Simulation summary

Formula, Symmetry, Functional, Result
Ba4Nb2TeO12, #160, DFT (r2SCAN), shear modulus of elasticity 56.7 GPa; tensile modulus 145 GPa; Poisson ratio 0.28; D_calc 6.37 g/cm3; bulk modulus B 108 GPa; universal anisotropic index 0.68
V3W, #123, DFT (r2SCAN), density of states at the Fermi energy including spin-orbit interaction 1.22 per eV per atom; cohesive energy with SOC 5.41 eV atom⁻¹